Calculations on W3MoSe4TeS3 (space group Pm) with LDA+SOC (remark: doubtful: it includes the strain energy of another functional's geometry) yield an energy of mixing from W3MoSe4Te4 and W3MoSe4S4 in the Pm structure of 7.484 meV/atom.